Formula, Case, Functional, Remark, Result
aqueous oxidation of the Si-H bond of SiH₂(NH₂)-H (a cluster model of hydrogen-rich nitride or polysilazane) by HO₂⁻, "3 additional explicit water molecules, 1 M etchant, stepwise oxidation", ωB97M-V/SMD//B3LYP-D4, this method missed its lab check, "reactant-complex free energy at 25 °C, referenced to the free reactants 12.9 kJ mol⁻¹; relative free energy ΔG of the adduct IM1 at 25 °C (separated reactants taken as zero) 14.6 kJ mol⁻¹; Gibbs free energy change from the isolated reactants to the second transition state (hydrogen transfer) at 25 °C 22.2 kJ mol⁻¹; ΔG of the second intermediate vs. separated reactants (adduct, 25 °C) -21.7 kJ mol⁻¹; Gibbs energy ΔG of transition state 3 (silicon–oxygen bond formation) at 25 °C with respect to the reactants at infinite separation 30.7 kJ mol⁻¹; Gibbs energy of the third reaction intermediate (adduct) minus the summed Gibbs energies of the individual reactants at 25 °C -6.6 kJ mol⁻¹"
reaction of the HF₂⁻ ion with Si(SiH₃)(SnH₃)(OH)-H (a cluster model of SiGeSn) in water that breaks the Si-H bond, "3 additional explicit water molecules, 1 M etchant, associative mechanism", ωB97M-V/C-PCM//B3LYP-D4, this method missed its lab check, "reactant-complex free energy at 25 °C, referenced to the free reactants 23.4 kJ mol⁻¹; ΔG of TS1 for Si-F bond formation at 25 °C with respect to the separate reactants 58.7 kJ mol⁻¹; relative Gibbs energy of the intermediate adduct (25 °C, separated reactants taken as zero) 10.5 kJ mol⁻¹; ΔG(TS2, Si–H cleavage + H transfer) vs. separated reactants at 25 °C 53.1 kJ mol⁻¹; ΔG of the product complex vs. separated reactants (25 °C) -57.5 kJ mol⁻¹"
the aqueous cleavage of the Ti-N bond of TiF3-NH2 (a cluster model of the oxidised surface of a nitride of Ti) by F⁻, "3 further explicit waters, etchant at 1 mol/L, a path on which the metal first binds the new group", LC-ωPBE-D3(BJ)/SMD//B3LYP-D4, this method missed its lab check; includes the metal's uptake of water; the metal may hold too few waters, "reactant-complex free energy at 25 °C, referenced to the free reactants -95.1 kJ mol⁻¹"
Ge-Si bond breaking by HF(aq) in SiGe modeled as a Ge(SiH₃)(OH)₂-SiH₃ cluster, "extra explicit H2O: 2, etchant: 1 mol/L, pathway: direct, no adduct", r2SCAN-D4/SMD//B3LYP-D4, this method missed its lab check, "reactant-complex free energy at 25 °C, referenced to the free reactants 15.8 kJ mol⁻¹; Gibbs energy of the first transition state relative to the separated reactants (Ge-F forms, Ge-Si breaks and 2 H transfers, 25 °C) 148.2 kJ/mol; G_rel of the intermediate after bond scission and attachment of a new group to the center (25 °C, reference: separated reactants) 132.6 kJ mol⁻¹; G(TS2, 2 H transfers) − G(separated reactants) at 25 °C 130.2 kJ mol⁻¹; ΔG of the product complex vs. separated reactants (25 °C) -19.0 kJ mol⁻¹"
the aqueous oxidation of the Ge-H bond of GeH2(GeH3)-H (a cluster model of germanium) by H2SO5, "3 further explicit waters, etchant at 1 mol/L, its parts already together, one-step oxidation", r2SCAN-D4/SMD//B3LYP-D4, this method missed its lab check, "reactant-complex free energy at 25 °C, referenced to the free reactants 26.9 kJ mol⁻¹; free-energy barrier relative to infinitely separated reactants, Ge-O forms, H-O forms, Ge-H breaks, O-O breaks, H transfer, 25 °C 61.7 kJ mol⁻¹; ΔG of the product complex vs. separated reactants (25 °C) -357.0 kJ mol⁻¹"
bond-breaking attack by aqueous F⁻ on the Si–O bond of the Ti-silicate model cluster SiF₃–OTi(OH)₃, "3 additional explicit water molecules, 1 M etchant, associative mechanism", PBE0-D3(BJ)/SMD//B3LYP-D4, "this method missed its lab check; includes the metal's uptake of water; the metal may hold too few waters; forms with a further bridge, which can be much lower, were left out", "reactant-complex free energy at 25 °C, referenced to the free reactants 15.3 kJ mol⁻¹; ΔG of TS1 for Si-F bond formation at 25 °C with respect to the separate reactants 26.7 kJ mol⁻¹; relative free energy ΔG of the adduct IM1 at 25 °C (separated reactants taken as zero) -22.3 kJ mol⁻¹; Gibbs free energy of TS2 (Si–O bond formation) relative to the separated reactants at 25 °C 13.5 kJ mol⁻¹; ΔG of the second intermediate vs. separated reactants (adduct, 25 °C) -11.8 kJ mol⁻¹; Gibbs energy ΔG of transition state 3 (hydrogen transfer step) with respect to infinitely separated reactants at 25 °C -2.3 kJ mol⁻¹"
aqueous Ta-O scission with OH⁻ as the etching species (TaO(OH)₂-OTaO(OH)₂ cluster for Ta₂O₅), "explicit solvation by 4 extra waters, 1 molar etchant, hydrolytic mechanism", ωB97M-V/C-PCM//B3LYP-D4, "this method missed its lab check; includes the metal's uptake of water; the metal may hold too few waters; forms with a further bridge, which can be much lower, were left out", "reactant-complex free energy at 25 °C, referenced to the free reactants -206.6 kJ mol⁻¹; Gibbs energy of activation Δ‡G from separated reactants (tantalum–oxygen bond cleavage, T = 25 °C) -136.8 kJ mol⁻¹; ΔG of the product complex vs. separated reactants (25 °C) -176.5 kJ mol⁻¹"
the aqueous cleavage of the Si-Ge bond of Si(OH)F2-GeH3 (a cluster model of SiGe) by water, "3 further explicit waters, in pure water, associative path", ωB97M-V/SMD//B3LYP-D4, this method missed its lab check, "reactant-complex free energy at 25 °C, referenced to the free reactants 14.7 kJ mol⁻¹; Gibbs activation energy ΔG‡ of TS1 measured from the separate reactants (2 H transfers with formation of the Si-O bond, 25 °C) 51.5 kJ mol⁻¹; relative free energy ΔG of the adduct IM1 at 25 °C (separated reactants taken as zero) 32.6 kJ mol⁻¹; Gibbs energy at 25 °C of the second transition state, where the silicon–germanium bond breaks, referenced to infinitely separated reactants 69.6 kJ mol⁻¹; ΔG of the second intermediate vs. separated reactants (bond broken, new group bound to the center, 25 °C) 53.3 kJ mol⁻¹; ΔG of the product complex vs. separated reactants (25 °C) -89.4 kJ mol⁻¹"